First-principles data

## Yb-substituted m-phase ZrO2 (P21/c) with an Yb cation fraction of 12.5% and a compensating O-vacancy fraction of 3.12%, stress-free, one quasi-random Zr28Yb4O62 cell
r²SCAN+rVV10 results
Z*(Yb), mean: 3.82 e
Z*(Zr), mean: 5.22 e
Z*(O), mean: -2.60 e